Calculated properties

compound  symmetry  system  functional  result
monoclinic HgCd$_{2}$SeTe$_{2}$  C2, monoclinic  -  DFT-HSE06  calculated largest spacing between adjacent energy levels near the Fermi level 0.914 eV; calculated highest occupied to lowest unoccupied eigenvalue gap 0.914 eV
K2NaBP2  C2/m  Sr substituting for K (6-fold site), 1 in 12  DFT-HSE06  calculated largest spacing between adjacent energy levels near the Fermi level 2.295 eV; calculated highest occupied to lowest unoccupied eigenvalue gap 0.000 eV; total spin moment per cell 0.996 μ_B; largest atomic spin magnetic moment 0.052 μ_B